Simulation summary

Au/Ti(0001) (single adatom, 1.5% biaxial tensile strain)
functional: GGA-PBEsol
remark: not checked against measurements
E$_a$ for hopping along the fast-diffusion direction: 0.111 eV

S/W(100) (single adatom)
functional: r2SCAN+rVV10
remark: this method missed its lab check on barriers; the slab's magnetism may be an artefact
E$_a$ for hopping along the fast-diffusion direction: 0.771 eV
second-lowest directional hopping barrier for surface diffusion: 0.848 eV

a single Nb adatom on bare CoSi2(111), ending in a Si-Co-Si trilayer
functional: RPBE
remark: the same calculation in r2SCAN+rVV10 missed its lab check on barriers
E$_a$ for hopping along the fast-diffusion direction: 2.174 eV

Fe/Pt(100) (single adatom)
functional: RPBE
remark: the same calculation in r2SCAN+rVV10 missed its lab check on barriers
E$_a$ for hopping along the fast-diffusion direction: 1.103 eV
barrier for replacement of a surface-layer atom by the adatom (exchange process): 0.492 eV

a single Rh adatom on Al(100)
functional: r2SCAN+rVV10
remark: this method missed its lab check on barriers; the adatom is metastable, as it's lower once it enters or rearranges the surface; it may sink or react before it hops; the adatom is partly embedded, or the surface buckles under it
E$_a$ for hopping along the fast-diffusion direction: 0.313 eV

isolated Al adatom on monolayer MoS$_2$ under 3% biaxial tensile strain
functional: HSE06//r2SCAN+rVV10
remark: the same calculation in r2SCAN+rVV10 missed its lab check on barriers; the program warned about an electronic state; may depend on the cell and k-mesh
E$_a$ for hopping along the fast-diffusion direction: 0.267 eV

isolated Pt adatom on single-layer MoTe$_2$
functional: GGA-PBEsol
remark: the same calculation in r2SCAN+rVV10 missed its lab check on barriers
E$_a$ for hopping along the fast-diffusion direction: 0.709 eV

Au/Pd(100) (single adatom)
functional: r2SCAN+rVV10
remark: this method missed its lab check on barriers; the slab's magnetism may be an artefact
E$_a$ for hopping along the fast-diffusion direction: 0.664 eV
barrier for replacement of a surface-layer atom by the adatom (exchange process): 0.967 eV

isolated In adatom on the clean p(2×2) buckled-dimer Si(100) surface
functional: rev-vdW-DF2
remark: the same calculation in r2SCAN+rVV10 missed its lab check on barriers; the search for paths was incomplete
E$_a$ for hopping along the fast-diffusion direction: 0.243 eV
second-lowest directional hopping barrier for surface diffusion: 0.318 eV

Os/Mo(110) (single adatom)
functional: GGA-PBEsol
remark: the same calculation in r2SCAN+rVV10 missed its lab check on barriers
E$_a$ for hopping along the fast-diffusion direction: 0.870 eV

a single Ni adatom on Au(111) under 1.5% of biaxial tension
functional: GGA-PBEsol
remark: not checked against measurements
E$_a$ for hopping along the fast-diffusion direction: 0.160 eV
barrier for replacement of a surface-layer atom by the adatom (exchange process): 0.809 eV

Ru single adatom on graphene, 1.5% biaxial stretch
functional: rev-vdW-DF2
remark: the same calculation in r2SCAN+rVV10 missed its lab check on barriers
E$_a$ for hopping along the fast-diffusion direction: 0.673 eV